Calculated properties

Zn at the Σ3 (110) twist grain boundary in bcc Mo, substituting for Mo, 2.37 solute atoms per nm² | r2SCAN | shortest Zn–Mo interatomic distance: 2.69 Å | Bader charge of the Zn solute: -0.23 e | normal expansion relative to the clean grain boundary: -0.03 Å